Computed values

## Si(001)-(2×1):Br surface, apart from the reacting sites, reaction BH3(g) → BH2* + H* (dissociative adsorption) at the two atoms of one dimer (bare Si and bare Si), 2.36 nm² cell
r²SCAN+rVV10 results
remark: the saddle covers only a later part of the step
TS distance between the B and Si atoms that become bonded: 1.98 Å
TS distance between the H and Si atoms that become bonded: 1.53 Å
d(B–H) at the TS (bond cleaved): 1.85 Å
lower bound on the TS imaginary frequency: 298 cm-1

## clean Si(001)-2×1, with one Sb atom just under the site, reaction BH3(g) → BH2* + H* (dissociative adsorption) at the two atoms of one dimer (bare Si and bare Si), 2.36 nm² cell
r²SCAN+rVV10 results
TS distance between the B and Si atoms that become bonded: 1.96 Å
TS distance between the H and Si atoms that become bonded: 1.52 Å
d(B–H) at the TS (bond cleaved): 1.97 Å
lower bound on the TS imaginary frequency: 250 cm-1

## clean Si-terminated Ge(001)-(2×1), reaction BH3(g) → BH2* + H* (dissociative adsorption) at the two atoms of one dimer (bare Si and bare Si), 2.56 nm² cell
r²SCAN+rVV10 results
remark: the saddle covers only a later part of the step
TS distance between the B and Si atoms that become bonded: 1.97 Å
TS distance between the H and Si atoms that become bonded: 1.52 Å
d(B–H) at the TS (bond cleaved): 1.94 Å
lower bound on the TS imaginary frequency: 262 cm-1

## clean Si(001)-(2×1) surface, reaction BH3(g) → BH2* + H* (dissociative adsorption; BH2 goes to the Si atom and H to the P atom) at the two atoms of one dimer (bare Si and bare P), 2.36 nm² cell
r²SCAN+rVV10 results
TS distance between the B and Si atoms that become bonded: 2.10 Å
TS distance between the H and P atoms that become bonded: 2.07 Å
d(B–H) at the TS (bond cleaved): 1.24 Å
lower bound on the TS imaginary frequency: 563 cm-1